{"compound": "a-In-Zn-O (cation ratio In:Zn = 1:1)", "system": "H atom (neighbours Zn at 1.64 Å (which has 3 O), In at 1.91 Å (4 O); nearest O at 2.90 and 2.96 Å) at an O vacancy holding one H (charge 0; as H on metal; the missing O was bonded to 1 In and 2 Zn; nearest metals Zn at 1.6 Å, In at 2.1 Å, Zn at 2.3 Å, In at 2.9 Å and Zn at 3.4 Å)", "method": "HSE06 on r2SCAN geometries", "remark": "not checked against measurements; a learned potential made the glass; this form is never the stable one in HSE06", "isotropic hyperfine coupling a_iso(¹H) [MHz]": 38.4, "¹H hyperfine coupling tensor principal component (smallest in magnitude) [MHz]": 34.6, "intermediate-magnitude principal value of the ¹H hyperfine tensor [MHz]": 34.8, "¹H hyperfine coupling tensor principal component (largest in magnitude) [MHz]": 45.8}
{"compound": "O vacancy plus 2 F near the a-HfO2/a-SiO2 heterointerface, model 2", "system": "z = 1.0 Å into amorphous HfO2, with z = 0 at interface 1", "method": "hybrid DFT (HSE06)", "remark": "one site in one model", "total spin magnetic moment (q = 0) [μ_B]": 0.00}
{"compound": "wet etching of the Si-N bond in SiF2-NH of the ring cluster SiF2NH(SiH2NH) (silicon nitride model) by HF and H3O⁺", "system": "extra explicit H2O: 3, etchant: 1 mol/L, preassociated, mechanism: associative, path: alternative to lowest found", "method": "r2SCAN-D4/SMD//B3LYP-D4", "remark": "this method missed its lab check; a structure keeps a stray imaginary mode; ωB97M-V's Si-N barriers are far below those from measured etch rates", "overall free-energy barrier ΔG‡ (25 °C, largest climb from the reactants or any earlier minimum) [kJ mol⁻¹]": 29.5}
{"compound": "cubic AlAs", "space_group": "F-43m", "system": "Be_Al at the Al core of the 30° Shockley partial dislocation, Burgers vector 1/6⟨112⟩, line along ⟨110⟩, glide plane (111), core structure: glide set, with its core atoms paired along the line, one defect per 16.1 Å of line", "method": "HSE06 on r2SCAN geometries", "remark": "the same calculation in r2SCAN missed its lab check in Si; includes the potential of a charged line, which depends on the cell", "binding energy to the dislocation (positive = attractive) at a Fermi level 0.86 eV above the VBM [eV]": 1.13, "binding energy to the dislocation (positive = attractive) at a Fermi level 1.83 eV above the VBM [eV]": -0.11}
{"compound": "bare Pt(111)", "system": "reaction C5H5* + H* → CpH (ligand's removal by adsorbed hydrogen; following CpH → C5H5* + H*), 1.07 nm² cell", "method": "RPBE//r2SCAN+rVV10", "remark": "not checked against measurements; its electronic state is in doubt", "reaction barrier [eV]": 0.80, "Ea,rev (from adsorbed products) [eV]": 0.86, "energetic span δE, max(Ej − Ei) with state j after state i, desorption included [eV]": 0.80}
{"compound": "Al0.67Sc0.33N in the NaCl (B1) structure containing 4.17% calcium and 4.17% titanium on the metal sites", "system": "zero stress, one Al28Sc16Ti2Ca2N48 special quasirandom structure (SQS)", "method": "r2SCAN+rVV10", "remark": "this method missed its lab check", "total energy difference with respect to the wurtzite phase [meV per formula unit]": 84.9}
{"compound": "Ir(CH2CHCH2)(ads) → Ir(CH2CCH2)(ads) + H(ads) on Ir(111) at a N precoverage of 5.8 nm⁻²", "system": "supercell area of 1.03 nm²", "method": "rev-vdW-DF2", "remark": "this method puts whole depositions too far uphill", "surface reaction energy ΔE, each adsorbate in its own cell [eV]": 1.10}
{"compound": "BiSbTe3", "space_group": "P2/m", "system": "Y on Sb's site, an ordered alloy", "method": "r2SCAN+rVV10", "Bader charge on Y for defect charge state q = 0 [e]": 1.82}
{"compound": "cubic ordered Mg0.25Zn0.75Se", "space_group": "P-43m", "system": "tantalum substituting for magnesium (Ta(Mg)), ordered alloy", "method": "DD-RSH-CAM", "highest stable defect charge state [e]": 3, "lower end of the stable charge-state range [e]": 0.00}
{"compound": "bixbyite In2O3", "system": "vanadium substituting for indium, charge +1, spin 1/2, on the In site with 6 O at a mean 2.19 Å, about C2 symmetry, nucleus: In with 6 O at 2.17 to 2.27 Å, 3.78 Å from the atom with the most spin, mean of 2 alike", "method": "hybrid DFT (HSE06)", "remark": "rough, as it's sensitive to the k-mesh; the isotropic part lacks core polarization", "smallest-magnitude principal component of the indium-115 hyperfine interaction [MHz]": 7.27, "principal ¹¹⁵In hyperfine coupling constant of intermediate magnitude [MHz]": 7.48, "¹¹⁵In hyperfine A-tensor eigenvalue with the largest absolute value [MHz]": 8.87}
{"compound": "the reaction Si3H8* → SiH3SiHSiH3* + H* on Ni/Si-terminated NiSi(111) precovered with 1.9 acac per nm²", "system": "1.54 nm² cell, acac: acetylacetonate", "method": "optB88-vdW//rev-vdW-DF2", "remark": "not checked against measurements; an adsorbed state may be short-lived", "surface reaction energy ΔE, each adsorbate in its own cell [eV]": -1.05}
{"compound": "amorphous mixed oxide of indium, gallium and zinc in the atomic proportions 2:1:2", "system": "In atom (neighbours O at 2.06, 2.08, 2.10, 2.15 and 2.26 Å; nearest metal Zn at 3.05 Å; 2.67 Å from the defect) at interstitial H (charge +1; as a hydroxyl; nearest metals Zn at 2.5 Å, In at 2.6 Å, In at 2.7 Å, Zn at 2.9 Å and In at 3.1 Å)", "method": "DFT (r2SCAN)", "remark": "such values missed their lab check, which had only other elements; a learned potential made the glass", "¹¹⁵In NQCC (C_Q) [MHz]": 186, "η (EFG)": 0.78}
{"compound": "hexagonal VN", "space_group": "P-6m2", "system": "Si solute, Δμi ≤ 0 and vacancy E_f ≥ 0 as the only bounds on the rich limits, no limits from other compounds", "method": "optB86b-vdW on r2SCAN geometries", "remark": "the same calculation in r2SCAN missed its lab check; this route is in doubt", "equilibrium activation energy Q for diffusion via V vacancies in the V-rich limit, measured from its lowest-energy site [eV]": 6.76, "equilibrium Ea for N-vacancy-assisted diffusion from the ground-state site, V-rich [eV]": 4.46, "equilibrium Ea for V-vacancy-assisted diffusion from the ground-state site, N-rich [eV]": 4.02, "Q (V_N mechanism, equilibrium, N-rich, from the most stable site) [eV]": 12.66}
{"compound": "ordered Hf0.5Zr0.5O2", "space_group": "Pc", "system": "tungsten–vacancy defect pair (W(Hf)–V(O)), polar orthorhombic phase, Hf and Zr in alternate (001) planes, charge +3, spin 1/2, on the O site with 2 Hf and 2 Zr at a mean 2.19 Å, about C1 symmetry, nucleus: Hf with 7 O at 1.98 to 2.83 Å, 3.96 Å from the atom with the most spin", "method": "hybrid DFT (HSE06)", "remark": "hardly checked against measurements for such a metal; the isotropic part lacks core polarization", "isotropic component of the ¹⁷⁷Hf hyperfine tensor [MHz]": 4.88, "axial part (A∥ − A_iso)/2 of the ¹⁷⁷Hf hyperfine tensor [MHz]": 0.47}
{"compound": "amorphous mixed oxide of indium, gallium and zinc in the atomic proportions 5:1:6", "system": "O atom (bonded to 4 Zn; 3.28 Å from the defect) at interstitial H (charge -1; as H on metal; nearest metals Zn at 1.7 Å, Zn at 1.8 Å, Zn at 2.9 Å, Zn at 2.9 Å and In at 3.1 Å)", "method": "HSE06 on r2SCAN geometries", "remark": "such values missed their lab check; a learned potential made the glass; usually not the lowest form at this charge", "C_Q(¹⁷O) [MHz]": -2.18}
{"compound": "diamond cubic Si", "space_group": "Fd-3m", "system": "B on Si's site next to Te on Si's site, charge 0, spin 1/2, about Cs symmetry, nucleus: Si with 4 Si at 2.36 Å, 5.8 Å from the atom with the most spin, mean of 2 alike", "method": "PBEsol on HSE06 geometries", "remark": "the cell is far too small for this state; sensitive to the k-mesh; the isotropic part lacks core polarization", "isotropic hyperfine constant a(²⁹Si) [MHz]": -20.8, "anisotropic part b of the silicon-29 hyperfine interaction (where A∥ = a + 2b) [MHz]": -0.24}
{"compound": "an O vacancy with added 2 H near the interface of amorphous Al2O3 on ZnO(11-20)", "system": "0.5 Å into the ZnO from interface 1", "method": "TASK", "remark": "one site in one model; one charge is only metastable; the passivant doesn't stay bonded at the defect; the same calculation in HSE06 missed its lab check", "+3/+2 trap level above the ZnO valence band edge [eV]": -0.80}
{"compound": "cubic InP", "space_group": "F-43m", "system": "PKA on the In sublattice, 4-fold coordinated by P, 144 atoms in the cell, 0 K, knock-on direction ≈3° from [-1-1-1] and 68° from an outward bond vector, P atom 4.4 Å ahead and 2.2 Å off that line", "method": "r2SCAN molecular dynamics", "remark": "not checked against measurements", "E_stored (relaxed defects, E_PKA = 10.9 eV) [eV]": 5.48, "E_stored (relaxed defects, E_PKA = 11.9 eV) [eV]": 5.48}
{"compound": "unmodified palladium (111)", "system": "ordered monolayer of the amine C6H7N (R-NH2 → RNH2*, R = phenyl), surface density 5.09 molecules per nm², 2 in each cell", "method": "BEEF-vdW on rev-vdW-DF2 geometries", "remark": "this kind of calculation missed its lab check; r2SCAN+rVV10's magnetism here may be an artefact; such changes were mostly too negative; not every molecule is bonded to the surface; without spin, though the layer may be magnetic", "ΔΦ [eV]": -1.68}
{"compound": "Ag(111)-supported Re5 cluster", "system": "without surface reaction", "method": "RPBE", "remark": "the same calculation in r2SCAN+rVV10 missed its lab check; rests on an intact structure that is metastable against reacting with the surface; the flat form isn't level", "heaped or upright minus flat-lying energy difference [eV]": -1.03}
{"compound": "Gd-doped polar orthorhombic Hf0.5Zr0.5O2 (Pca2₁) with Gd on 12.5% of cation sites and charge-compensating vacancies on 3.12% of O sites", "system": "(001) film, 0% biaxial strain, Hf14Zr14Gd4O62 SQS cell, homogeneous polarization switching via Pbcm with O crossing the cation planes", "method": "r2SCAN+rVV10", "remark": "this method missed its lab check; real films switch at far lower fields", "theoretical intrinsic coercivity from the steepest slope of the polarization-reversal path, forward [MV/cm]": 19.4, "intrinsic switching field from the maximum slope of the energy path, backward [MV/cm]": 29.3}
{"compound": "reaction Si2H6* → 2 SiH3* on Ni-terminated δ-Ni2Si(100) (axes b < a < c) precovered with 2.9 CH2CHCH2 per nm²", "system": "supercell area of 1.05 nm²", "method": "harmonic transition-state theory on r2SCAN+rVV10//rev-vdW-DF2", "remark": "the same calculation in rev-vdW-DF2 missed its lab check on clean surfaces' barriers; the layer rearranges into a higher form than its reference, and a lower one may exist; it may split as it lands; only an estimate, as no saddle converged", "log10(k1/s⁻¹), forward step, T = 200 °C": 5.6, "log10(k1/s⁻¹), forward step, T = 300 °C": 7.0, "log10(k1/s⁻¹), forward step, T = 400 °C": 7.9}
{"compound": "AlP:S (F-43m, N_S = 3.8×10²⁰ cm⁻³, 1.56% of P sites)", "system": "neutral dopants arranged periodically, fixed undoped r2SCAN cell, without spin-orbit interaction", "method": "LAK on r2SCAN geometries", "remark": "the same calculation in HSE06 missed its lab check", "optical effective mass of the undoped host in the rigid-band approximation at the same electron concentration [m₀]": 0.419, "bare plasma energy for the same number of electrons in the rigid bands of the undoped host [eV]": 1.12}
{"compound": "surface reaction CH2NCCH* → CHCN* + CH2* on θ-phase CuAl2(101) (Al/Cu termination)", "method": "optB88-vdW//rev-vdW-DF2", "remark": "the same calculation in rev-vdW-DF2 missed its lab check", "forward activation barrier from the adsorbed reactant [eV]": 1.08, "apparent activation barrier, referenced to the gas-phase reactant [eV]": -1.55}
{"compound": "wet-etch step in which aqueous OH⁻ breaks the In-As bond of the InAs cluster model In(OH)2(H2O)-AsH2", "system": "1 M etchant, +4 explicit H2O, hydrolytic cleavage", "method": "ωB97M-V/SMD//B3LYP-D4", "remark": "this method missed its lab check; the metal has fewer neighbors than in many solids, so may react far more easily than its film; the metal may hold too few waters; ωB97M-V's barriers on metals are below measured ones", "overall free-energy barrier ΔG‡ (25 °C, largest climb from the reactants or any earlier minimum) [kJ mol⁻¹]": 109.1, "decadic logarithm of the Eyring–Polanyi rate per bond in s⁻¹ at 25 °C with etchant at 1 mol dm⁻³": -6.3}
{"compound": "amorphous GaF3", "system": "reaction Ga* + NH3(g) → Ga(NH3)* at a top Ga atom (originally bonded to 5 F), 1.39 nm² cell", "method": "HSE06-D3(BJ)//r2SCAN+rVV10", "remark": "not checked against measurements; one site of one small amorphous model", "ligand uptake energy (negative = exothermic) [eV]": -1.55}
{"compound": "gas-phase abstraction Ti(N(CH3)2)2Cl2 + SiCl3 → Ti(N(CH3)2)2Cl + SiCl4", "method": "ωB97X-D3(BJ)", "partial atomic charge (Hirshfeld) on Ti in product 1 [e]": 0.46, "interatomic distance R(Si-Cl) of the newly created bond in the second product [angstrom]": 2.02, "Mayer bond order of the second product's new silicon–chlorine bond": 1.25, "Si Hirshfeld charge (product 2) [e]": 0.34}
{"compound": "amorphous-phase InGaZnO4", "system": "O atom (neighbours Ga at 1.81 Å (which has 4 O), In at 2.16 Å (6 O), In at 2.26 Å (6 O); 3.22 Å from the defect) at an O vacancy with one H 3.5 Å away (charge 0; as H on metal; the missing O was bonded to 1 In, 1 Ga and 2 Zn; the metals nearest to the vacant site are Zn at 1.6 Å, Ga at 2.1 Å, Zn at 2.2 Å, Zn at 2.2 Å and Zn at 3.6 Å)", "method": "LAK on r2SCAN geometries", "remark": "a learned potential made the glass; this form is never the stable one in HSE06", "s-orbital spin population in the atom's PAW sphere [electrons]": 0.002, "p spin population ρp inside the atom's PAW sphere [electrons]": 0.054}
{"compound": "vitreous Sc2O3", "system": "one He atom, deepest energy well in a single cell, centered 2.06 Å from the closest atom of the undisturbed matrix, with a closest contact of 2.29 Å between He and Sc", "method": "r2SCAN+rVV10", "remark": "not checked against measurements; a learned potential made the glass", "ΔE_sol (free gas → dissolved state, negative if exothermic) [eV]": 0.46, "zero-point vibrational energy (ZPVE) correction to the solution energy [eV]": 0.06}
{"compound": "Hf(CH3O)(MeCp)(CH3) adsorbed on Si-terminated HfSi(210) (axes b < c < a)", "method": "optB88-vdW//rev-vdW-DF2", "remark": "the same calculation in rev-vdW-DF2 missed its lab check", "energy of formation from Hf(s), CH4(g), H2O(g) and H2(g) [eV]": 3.15}
{"compound": "h-BN", "space_group": "P63/mmc", "system": "Be on B's site next to a vacancy of B, at the measured lattice, charge -1, spin 1/2, about C1 symmetry, nucleus: B with 3 N at 1.42 to 1.50 Å, 4.08 Å from the atom with the most spin", "method": "PBEsol on HSE06 geometries", "isotropic component of the boron-11 hyperfine interaction [MHz]": 11.7, "dipolar hyperfine coupling T of ¹¹B (A∥ = a_iso + 2T) [MHz]": 1.96, "¹¹B quadrupolar coupling constant CQ [MHz]": 2.90, "net spin within the atom's Voronoi cell [electrons]": 0.011}
{"compound": "ferroelectric orthorhombic HfO2", "system": "magnesium–tantalum defect pair (Mg(Hf)–Ta(Hf)), most favourable atomic arrangement for each defect charge", "method": "DD-r2SCAN", "remark": "not checked against measurements", "lowest principal value of the force dipole tensor at defect charge q = -1, Fermi level at the top of the valence band (positive when it dilates the crystal) [eV]": -4.8, "middle eigenvalue of the elastic dipole tensor, charge state -1, EF at the valence band maximum (positive for lattice expansion) [eV]": -2.6, "most positive principal value of the elastic dipole tensor for charge state -1, Fermi level pinned at the VBM (positive for an expansive defect) [eV]": -0.9}